r²SCAN+rVV10 run on Pb-doped monoclinic HfO2 (P21/c) with Pb on 6.25% of cation sites and charge-compensating vacancies on 3.12% of O sites, 0 GPa, Hf30Pb2O62 quasirandom supercell, single configuration finished: Born effective charge Z* of Pb (average) = 3.28 e, Born effective charge Z* of Hf (average) = 5.15 e, Born effective charge Z* of O (average) = -2.60 e